Computed values

Calculations on Na4AuBiS4 [C2/m] with PBEsol yield a shortest distance from Bi to its first shell of neighbours of 2.755 Å and a longest distance from Bi to its first shell of neighbours of 2.755 Å.
With PW91, we obtain for CoNi₂Cu₃Sn₂ [Pm, no. 6] (uniaxial [100] strain of -1.5%) a density of states within about 0.2 eV of the Fermi level of 0.600 states/eV per atom.
With PBE, we obtain for a sheet of ZrS2 (+1% biaxial strain in its plane) an electron affinity of 5.22 eV.
With r2SCAN, we obtain for MgZn2O3 [Cm] a hole mass (harmonic mean over directions) of 0.861 m_e.
Calculations on WMoSe4 [P-6m2] (+1.2% biaxial strain in the (0001) plane) with PBE+D3(BJ) yield a volume of 20.2 Å³/atom.
Calculations on ordered InP₀.₅As₀.₅ [P4̄m2, no. 115] ((110) biaxial strain, ε = +0.8%) with LDA yield a volume of 26.3 Å³/atom.
With PBEsol, we obtain for Sr₂TiSnO₆ [Fm3̄m, no. 225] a computed smallest direct gap of 3.056 eV.
With PBE, we obtain for ordered Ge₂.₅Si₀.₅N₄ [F4̄3m, no. 216] (uniaxial [001] strain of +1.5%) an energy relative to the unstrained cell of 2.021 meV/atom and a uniaxial stress, positive in tension of 4.261 GPa.
Calculations on ZrPCl [P3m1] (+2.4% biaxial strain in the (0001) plane, other dimensions held) with PBE+D3(BJ) (remark: without LO-TO splitting) yield a highest zone-center phonon frequency of 340 cm-1.
With PBEsol, we obtain for Ba2ZrTiSe6 [P-3m1] (at 3 GPa) a change in volume of -5.662 %.
With PBEsol, we obtain for Mn2Co [Fmmm] a density of states within about 0.2 eV of the Fermi level of 1.887 states/eV per atom, a mean Fermi velocity of 2.138 10⁵ m/s, a spin polarisation near the Fermi level of 12.13 % and a largest spin moment on one atom of 1.643 μB.
Calculations on SnAl₂HfO₆ [P4/mmm, no. 123] with MACE-MPA-0 (machine-learned potential) yield a lowest optical phonon at the zone centre (negative if imaginary) of -177.4 cm⁻¹.
With SevenNet-l3i5 (machine-learned potential), we obtain for TiHfCN [P4/mmm, no. 123] a lowest optical phonon at the zone centre (negative if imaginary) of 179.4 cm⁻¹.
Calculations on TiMoNi₂Si₂ [Pmc2₁, no. 26] with PBE yield a computed band gap of 0.00 eV.
Calculations on LiGaSiO₄ [C2/m, no. 12] with r2SCAN yield a density of 4.256 g/cm³, a mean distance to the nearest neighbour of 1.731 Å, a lattice constant a of 9.816 Å, a lattice constant b of 5.644 Å, a lattice constant c of 4.754 Å and a β of the conventional cell of 90.42 °.
With PBEsol, we obtain for Y₃ScP₄ [Pm3̄m, no. 221] a lowest optical phonon at the zone centre (negative if imaginary) of 115.2 cm⁻¹.